Calculated properties

crystal; space group; system; method; local magnetic moment on the solute atom [μ_B]; difference in total spin moment between the defective and perfect supercells, M(defect) − M(perfect) [μ_B]
hcp Co; P63/mmc; Re on Co's site next to a vacancy of Co, in the lowest form on its migration path; PBEsol; -0.5; -7.2